Simulation summary

the gas-phase dissociative electron attachment e⁻ + MoMeF3 → MoF3 + CH3⁻ by CCSD(T)//ωB97X-D3(BJ) (remark: not checked against measurements) → thermochemical threshold energy at 0 K 2.19 eV
formation of the YBr₂⁺/NH₂⁻ ion pair in electron collisions with free YBr₂(NH₂) molecules by ωB97M-V//ωB97X-D3(BJ) (remark: not checked against measurements) → thermochemical threshold energy at 0 K 10.27 eV
gas-phase dissociative attachment (e + SnCl(OH)₂ → OH + SnCl(OH)⁻) by PBE0-D3(BJ)//ωB97X-D3(BJ) (remark: not checked against measurements) → thermochemical threshold energy at 0 K 0.67 eV
gas-phase dissociative ionization e⁻ + Ta(NtBu)H2 → TaH2⁺ + NtBu + 2 e⁻ by r²SCAN-D4//ωB97X-D3(BJ) (remark: not checked against measurements) → thermochemical threshold energy at 0 K 13.76 eV
the gas-phase ion-pair formation e⁻ + GaMe(SH) → Ga(SH)⁺ + CH3⁻ + e⁻ by CCSD(T)//ωB97X-D3(BJ) (remark: not checked against measurements) → thermochemical threshold energy at 0 K 10.00 eV
gas-phase reaction e + HfF₃(NH₂) → HfF₂(NH₂) + F⁺ + 2e by B2GP-PLYP-D3(BJ)//ωB97X-D3(BJ) (remark: not checked against measurements) → thermochemical threshold energy at 0 K 24.28 eV
electron-impact fragmentation of HfHCl₃ gas into the cation HfCl₃⁺ and the atomic anion H⁻ by r²SCAN-D4//ωB97X-D3(BJ) (remark: not checked against measurements) → thermochemical threshold energy at 0 K 10.26 eV
gas-phase dissociative ionization e⁻ + SnMeBr2 → SnMeBr⁺ + Br + 2 e⁻ by B2GP-PLYP-D3(BJ)//ωB97X-D3(BJ) (remark: not checked against measurements) → thermochemical threshold energy at 0 K 10.38 eV